Calculations on a complex of an As dopant on a Si site and a Cl dopant on a C site in 4H-SiC (hexagonal Si site plus cubic (k) C site, M(q = +3) = 1 μ_B, M(q = +2) = 0 μ_B) with HSE06 (remark: the pair isn't bound at some charges; such values missed their lab check) yield an emission width at 0 K (electron capture at charge +3) of 0.33 eV.

Calculations on a free-standing (101) slab of tetragonal (P42/nmc) HfO2 with 5 cation layers (indexed in a 3.6 × 3.6 × 5.2 Å basis, double-sided HF adsorption, 1 per side per 45 Å² cell) with r2SCAN on r2SCAN+rVV10 geometries (remark: not checked against measurements; the bare film is only metastable) yield an energy change from the bare film (per HF taken up, negative if favorable) of -2.397 eV.

With PBEsol, we obtain for C on Ge's site next to N on Ge's site in diamond-cubic Ge (space group Fd-3m) (at the measured lattice, charge -3, C1 symmetry) a bond length C-N (at the defect, 64-site cell, one k-point) of 1.241 Å.

Calculations on the gas-phase reaction Al(C2H5)Cl2 + HCl → AlCl3 + C2H6 with PBE0-D3(BJ)//ωB97X-D3(BJ) yield a reaction enthalpy at 298 K of -143.2 kJ/mol.

Calculations on the reaction Ga-O + NH3 → Ga-NH2 + H-O of one molecule with one Ga-O bond in Ga2O3 with an amorphous structure (TS for attack on Ga with 4 O ligands, at one bond of length 1.78 Å selected for a low transition state, leaving O attached to 2 Ga at 140° relative to the bond) with r2SCAN+rVV10 (remark: a learned potential made the glass; other bonds change too; the attacked bond doesn't fully break) yield a Bader charge of the attacked Ga of 1.95 e, a Bader charge of the leaving O of -1.31 e, a Bader charge of the molecule's N of -1.42 e and a Bader charge of the transferred H of 0.58 e.

Calculations on a C atom (bonded to 1 H at 1.09 Å and 3 Si at 1.87 to 1.88 Å; bonded to the added H; 3.4 Å into the 4H-SiC from the interface at the C face (000-1) of 4H-SiC) at interstitial H (charge +1; 2.3 Å into the 4H-SiC from the interface at the C face (000-1) of 4H-SiC) in a stack of nitrided SiO2 on the polar faces of 4H-SiC with PBEsol ΔSCF on HSE06 geometries (remark: atoms' shifts narrowly missed their lab check; one small model of the interface) yield a core-level C 1s binding-energy shift (relative to the mean line inside the 4H-SiC without the defect) of 0.58 eV, an initial-state part of the C 1s shift (relative to the mean line inside the 4H-SiC without the defect) of 0.41 eV and a final-state (screening) part of the C 1s shift (relative to the mean line inside the 4H-SiC without the defect) of 0.17 eV.

With HSE06 ΔSCF on r2SCAN+rVV10 geometries, we obtain for a C atom (in C9H24N3Zr; bonded to 2 H, N and C; one of 3 alike) of the adsorbed product of the step O-H* + Zr(NEtMe)4 → O-Zr(NEtMe)3* + HNEtMe on hydroxylated m-ZrO2(001) slab with 7.5 bridge-bonded OH per nm² of surface (adsorption density 0.93 nm⁻²) (remark: not checked against measurements; the product may have lower forms) a core-level C 1s binding-energy shift (relative to C bonded to 2 H, N and C in gaseous Zr(NEtMe)4) of -0.32 eV.

With harmonic transition-state theory on optB88-vdW//rev-vdW-DF2, we obtain for the surface reaction H2(ad) → 2 H(ad) on Ru(10-15) with coadsorbed acetylacetonate (acac) at 2.4 nm⁻² (1.69 nm² cell, acac: acetylacetonate) (remark: the same calculation in rev-vdW-DF2 missed its lab check on clean surfaces' barriers) a log10 of the backward rate constant in s⁻¹ (300 °C, per site at unit coverages) of 8.0 and a log10 of the reaction probability per collision from the gas (300 °C, if the layer doesn't block it) of 0.0.

Calculations on (CH3)2NNH2* → N(CH3)2* + NH2* over Rh(111) precovered with acetylacetonate at 1.9 nm⁻² (1.57 nm² cell, acac: acetylacetonate) with RPBE//rev-vdW-DF2 (remark: the clean surface's cell may differ in width) yield an energy of the transition state less that on the clean surface, both relative to the gas of 0.49 eV.

Calculations on diffusion of the pair of substitutional S and a vacancy on Cu sites along the (101)[010] symmetric tilt grain boundary in θ-CuAl2 with PBEsol (remark: not checked against measurements; the defect's lowest form includes an antisite, and might come apart; a path might leave an antisite behind; a lower structure of the clean boundary exists; a lower path may exist) yield a migration barrier (along [010]) of 1.66 eV, a migration barrier (along [-101]) of 1.66 eV, a migration barrier in the easiest direction minus the bulk's of 0.47 eV and a migration barrier in the easiest direction minus the bulk's, plus the segregation energy of -0.14 eV.

Calculations on an antipolar o-Hf0.5Zr0.5O2 (001) film (Pbca, freestanding, 6 cation layers thick) (indexed on a 10.0 × 5.2 × 5.1 Å cell, Hf and Zr in alternate planes, bare, doped with 1 Ti for Hf per 53 Å² cell, dopants in the middle layers) with r2SCAN+rVV10 (remark: not checked against measurements; the k-mesh can miss a band edge) yield an ionisation energy (mean of both faces) of 7.06 eV, an electron affinity (mean of both faces) of 3.92 eV and a calculated band gap (counting any surface states) of 3.1 eV.

Calculations on a Pd dopant on a Ti site in rutile (TiO2) (net spin moment: 1 μB for charge -1, 2 μB for charge -2) with DD-r2SCAN (remark: depends on the cell's size; the host also self-traps holes; such barriers missed their lab check, and real ones can be far lower) yield a Marcus capture barrier (hole capture at charge -2) of 0.18 eV.

Calculations on an O atom (bonded to 3 Ga; 2.82 Å from the defect) at an O vacancy holding one H (charge +1; as H on metal; the missing O was bonded to 2 Ga and 1 Zn; nearest metals Ga at 1.7 Å, Zn at 2.0 Å, Ga at 2.9 Å, Zn at 3.1 Å and Ga at 3.4 Å) in amorphous Ga-Zn oxide (Ga:Zn = 1:5) with r2SCAN (remark: not checked against measurements; a learned potential made the glass; without the cell's charged background, about 0.2 eV higher per unit of positive charge; with the core hole its sign may differ) yield an initial-state O 1s binding-energy shift (relative to its element's mean in the defect-free film) of 0.78 eV and an initial-state O 1s binding-energy shift (relative to the same atom without the defect) of 0.44 eV.

With r2SCAN+rVV10//rev-vdW-DF2, we obtain for Sc(Me-amd)3 adsorbed on Sc/Si-terminated ScSi(010) (axes c < a < b) (Me-amd: N,N'-dimethylacetamidinate) (remark: the same calculation in rev-vdW-DF2 missed its lab check) an adsorption energy (negative if bound) of -4.23 eV and a formation energy (against Sc(s), CH4(g), NH3(g) and H2(g)) of 7.34 eV.

Calculations on the band of the Mo-O stretch of O bonded to C and three Mo (mixed with the skeletal bend at Mo bonded to 10 Mo and O; the lower in wavenumber of 2 such; one mode per cell) at the reacting site before the step OMe* + H* → MeOH (earlier: MeOH dissociates at a bond to H) on clean Mo(110) (1.1 nm² supercell) with r2SCAN+rVV10 (remark: such values missed their lab check in r2SCAN+rVV10) yield a harmonic wavenumber of 321 cm-1 and a harmonic wavenumber with D in place of H of 308 cm-1.

With transition-state theory on PBEsol with r2SCAN+rVV10's prefactor, we obtain for a single Au adatom on Nb(100) (remark: the same calculation in r2SCAN+rVV10 missed its lab check on barriers) a rate per path of hopping in the easiest direction (25 °C) of 11 s⁻¹, a rate per path of hopping in the easiest direction (100 °C) of 1800 s⁻¹, a rate per path of hopping in the easiest direction (250 °C) of 650000 s⁻¹ and a rate per path of hopping in the easiest direction (400 °C) of 1.7e+07 s⁻¹.

With CCSD(T) with a fixed core hole on r2SCAN+rVV10 geometries, we obtain for a C atom (bonded to 3 H and O; one of 2 alike) of gaseous dimethyl ether (Me2O) (isolated, in vacuum) a core-level C 1s binding-energy shift (relative to C bonded to 4 H in gaseous CH4) of 1.42 eV.

Calculations on the reaction IrCp(CO)2* → IrCp(CO)* + CO* on Ir(111) precovered with 3.7 NH per nm² (1.61 nm² surface supercell) with RPBE//rev-vdW-DF2 (remark: an adsorbate's ring lies on the surface, and has nearly left its metal; the layer has a lower arrangement that the search missed; the search may have missed a lower arrangement of the layer) yield an activation barrier from the adsorbed reactant of 0.47 eV.

Calculations on the aqueous cleavage of the Si-H bond of Si(SiH3)F2-H (a cluster model of silicon) by HF with H3O⁺ (3 further explicit waters, etchant at 1 mol/L, its parts already together, associative path) with LC-ωPBE-D3(BJ)/SMD//B3LYP-D4 (remark: this method missed its lab check) yield a Gibbs energy barrier at 25 °C (largest rise from the reactants or any minimum reached first) of 73.4 kJ/mol and a log10 of the Eyring rate per bond in s⁻¹ (25 °C, 1 mol/L of preassociated etchant) of -0.1.

Calculations on a neutral In atom on Si's site in H:Si(001)-2×1 (2.36 nm² surface cell) with RPBE//r2SCAN+rVV10 (remark: r2SCAN+rVV10 missed its lab check) yield a segregation energy from the ninth atomic layer to the sixth atomic layer (negative if favourable) of -0.05 eV and a segregation energy from the ninth atomic layer to the top atomic layer, with that site's H gone to the gas as ½ H2 (negative if favourable) of -0.78 eV.

Calculations on the reaction CH3I* → CH3* + I* on Al-terminated NiAl(100) with harmonic transition-state theory on RPBE//rev-vdW-DF2 yield a log10 of the forward rate constant in s⁻¹ (200 °C) of 8.5, a log10 of the forward rate constant in s⁻¹ (300 °C) of 9.2, a log10 of the forward rate constant in s⁻¹ (400 °C) of 9.7, a log10 of the backward rate constant in s⁻¹ (300 °C, per site at unit coverages) of -10.8 and a log10 of the reaction probability per collision from the gas (300 °C) of -4.1.

With binary-encounter-Bethe (BEB) theory on G0W0 levels//ωB97X-D3(BJ), we obtain for gaseous IrCp(CO)(NMe3) (name: carbonyl(cyclopentadienyl)(trimethylamine)iridium) (remark: not checked against measurements) a total electron-impact ionization cross section at 8 eV of 0.961 Å², a total electron-impact ionization cross section at 10 eV of 2.74 Å², a total electron-impact ionization cross section at 12 eV of 4.81 Å², a total electron-impact ionization cross section at 15 eV of 8.49 Å², a total electron-impact ionization cross section at 20 eV of 15.9 Å² and a total electron-impact ionization cross section at 30 eV of 26.5 Å².

With RPBE//rev-vdW-DF2, we obtain for cleavage of hydrogen from surface-bound CH2CHCH, with CHCHCH and H both staying adsorbed, on Ni2Al3(10-11) terminated by aluminum an activation barrier from the adsorbed reactant of 1.21 eV.

With HSE06, we obtain for interstitial Co in zinc-blende GaAs (space group F-43m) (in its lowest form at each charge) a relaxation volume (charge +1, Fermi level at the valence band top) of 7.0 Å³, a relaxation volume (charge +1, Fermi level at the conduction band bottom) of 25.8 Å³, a slope of the formation energy with tensile biaxial strain in the (001) plane (charge +1, Fermi level at the valence band top) of -36 meV/% and a slope of the formation energy with tensile strain under uniaxial stress along [110] (charge +1, Fermi level at the valence band top) of -18 meV/%.

Calculations on a surface F atom (bonded to Si of the adsorbate; 0.1 Å below the adsorbate-free surface's top heavy atom) beside reacted trisilylamine (split into FH8NSi3 (with F from the slab, with no bond to the surface) and H (on Si)) on silicon (100) surface in the 2×1 reconstruction with one fluorine atom bonded to each dimer atom (adsorption density 0.85 nm⁻²) with r2SCAN ΔSCF on r2SCAN+rVV10 geometries (remark: its lab check passed, but had no case like this; other products may be lower) yield a core-level F 1s binding energy (from the vacuum level of the adsorbate-free surface, calibrated to one measured line) of 691.90 eV.

Calculations on the reaction Al(N(CH3)2)3* → Al(N(CH3)2)2* + N(CH3)2* on Al-terminated RuAl(100) precovered with 1.9 chd per nm² (1.61 nm² cell, chd: 1,3-cyclohexadiene) with rev-vdW-DF2 (remark: this method missed its lab check on clean surfaces' barriers; the layer rearranges into a higher form than its reference, and a lower one may exist) yield an activation barrier from the adsorbed reactant of 0.68 eV, an energy of the transition state relative to the gas-phase reactant of -0.63 eV and an energy of the transition state less that on the clean surface, both relative to the gas of 1.54 eV.

Calculations on a Ti atom (bonded to 4 O, and to Cu of the surface) of intact adsorbed Ti(OMe)4 on clean Cu(111) (adsorption density 1.14 nm⁻²) with RPBE ΔSCF on r2SCAN+rVV10 geometries (remark: not checked against measurements; less sure for a transition metal in a compound) yield a core-level Ti 2p3/2 binding-energy shift (relative to Ti bonded to 4 O in gaseous Ti(OMe)4, after adding the adsorbate-free surface's work function) of -1.66 eV.

With HSE06 on r2SCAN geometries, we obtain for an In atom (neighbours O at 2.07, 2.10, 2.12 and 2.20 Å; nearest metal In at 3.13 Å; 2.05 Å from the defect) with the most spin in its sphere at an O vacancy with one H 3.6 Å away (charge 0; as H on metal; the missing O was bonded to 1 In, 1 Ga and 1 Zn; the metals nearest to the vacant site are In at 1.9 Å, In at 2.0 Å, In at 2.1 Å, In at 3.3 Å and In at 3.8 Å) in a-In–Ga–Zn–O with cation ratio In:Ga:Zn = 2:1:2 (remark: a learned potential made the glass; this form is never the stable one in HSE06) a net s spin on the atom (in its PAW sphere) of 0.072 electrons, a net p spin on the atom (in its PAW sphere) of 0.040 electrons and a net d spin on the atom (in its PAW sphere) of 0.010 electrons.

Calculations on an O atom (bonded to 2 In and 1 Zn; 3.21 Å from the defect) at an O vacancy (charge +2; the missing O was bonded to 3 In; nearest metals In at 2.3 Å, In at 2.5 Å, In at 3.0 Å, In at 3.6 Å and In at 3.7 Å) in amorphous InZnO_x (In/Zn = 5/1) with HSE06 on r2SCAN geometries (remark: such values missed their lab check; a learned potential made the glass; includes a lasting rearrangement of the glass) yield a quadrupole coupling C_Q of ¹⁷O of 4.03 MHz.

Calculations on an ordered monolayer of the sulfonic acid C4H10O3S (R-SO3H → RSO3* + H*, R = butyl, H* on a surface anion) on bare wurtzite ZnO(10-10) (2-molecule cell, 2.39 molecules/nm²) with rev-vdW-DF2 (remark: this kind of calculation missed its lab check) yield a monolayer thickness (from the uncoated surface's top atom to the molecules', not counting H) of 4.6 Å.

With harmonic transition-state theory on RPBE//rev-vdW-DF2, we obtain for the reaction WO2Cl2* → WOCl2* + O* on Si-terminated tetragonal WSi2(112) precovered with 4.8 CH3 per nm² (1.24 nm² surface supercell) (remark: the surface itself rearranges; the layer rearranges into a higher form than its reference, and a lower one may exist; the saddle has no imaginary mode on a rigid slab; may be too fast, as any rise to the separated fragments isn't counted; the reactant is unbound in this method, so this means little) a log10 of the forward rate constant in s⁻¹ (200 °C) of 11.7, a log10 of the forward rate constant in s⁻¹ (300 °C) of 11.8 and a log10 of the forward rate constant in s⁻¹ (400 °C) of 11.9.

With HSE06, we obtain for a complex of an O dopant on a P site and a S dopant on a P site in zinc-blende GaP (charge +1, spin 1/2, about Cs symmetry, nucleus: P with 4 Ga at 2.34 to 2.37 Å, 6.03 Å from the atom with the most spin) (remark: this charge is never the stable one; the isotropic part lacks core polarization) a principal ³¹P hyperfine value (smallest in size) of 17.0 MHz, a principal ³¹P hyperfine value (middle in size) of 17.4 MHz and a principal ³¹P hyperfine value (largest in size) of 29.4 MHz.